DFT results

## GeMnY (Pnma, #62), neutral Mn vacancy (VMn), cell size N_atoms = 24
hybrid DFT (HSE06) results
density of states within about 0.4 eV of the Fermi energy: 0.431 states/eV per atom
spin polarisation of the electronic states near the Fermi level: -12.47 %
cell spin magnetic moment: 3.726 μB
maximum spin magnetic moment on a single atom: 4.249 μB

## TaSe2 (C2/m)
BEEF-vdW results
density of states within about 0.4 eV of the Fermi energy: 0.435 states/eV per atom

## Sn₄Sr (C2/c, #15)
DFT-LDA results
density of states within about 0.4 eV of the Fermi energy: 0.489 states/eV per atom

## GaGe₄La₂Zn₃ (P4̄m2, #115), neutral Zn on the La site (ZnLa), cell size N_atoms = 30
DFT (PBEsol) results
density of states within about 0.4 eV of the Fermi energy: 0.312 states/eV per atom

## FeNS (Pmn2₁, #31)
MS1 results
density of states within about 0.4 eV of the Fermi energy: 0.149 states/eV per atom
spin polarisation of the electronic states near the Fermi level: -7.72 %
maximum spin magnetic moment on a single atom: 0.749 μB

## C₇Hf₅NbTi (Cm, #8)
HSE03 results
density of states within about 0.4 eV of the Fermi energy: 0.160 states/eV per atom

## WMoPt2 (Pm), Ta substituting for Mo (next to 2 Mo, 8 Pt and 2 W), 1 in 8
hybrid DFT (HSE06) results
density of states within about 0.4 eV of the Fermi energy: 0.558 states/eV per atom

## indium monobismuthide (F4̄3m, #216)
GAM results
density of states within about 0.4 eV of the Fermi energy: 0.207 states/eV per atom

## CoLaSi₃ (I4mm, #107), Sr-on-La substitution (SrLa), site fraction 1/5
DFT (r2SCAN) results
density of states within about 0.4 eV of the Fermi energy: 0.337 states/eV per atom

## ordered HfTaS₀.₅Se₃.₅ (P3m1, #156), Nb-on-Ta substitution (NbTa) (next to 3 S and 3 Se), site fraction 1/6
rVV10 results
density of states within about 0.4 eV of the Fermi energy: 0.391 states/eV per atom

## HfN₆Nb₂V₃ (P3m1, #156), Zr-on-Nb substitution (Zr_Nb) (site 2 of 2), site fraction 1/8
DFT (r2SCAN) results
density of states within about 0.4 eV of the Fermi energy: 0.370 states/eV per atom

## ordered ZrSn₀.₅Ge₀.₅ (Pmc2₁, #26)
MS0 results
density of states within about 0.4 eV of the Fermi energy: 0.347 states/eV per atom